DFT results

| compound | symmetry | theory | remark | mixing enthalpy with respect to Pm-3m PtAg<sub>3</sub> and Pm-3m PtAu<sub>3</sub> [meV per atom] |
|---|---|---|---|---|
| PtAg2Au | P4/mmm | LAK | doubtful: it includes the strain energy of another functional's geometry | -49.40 |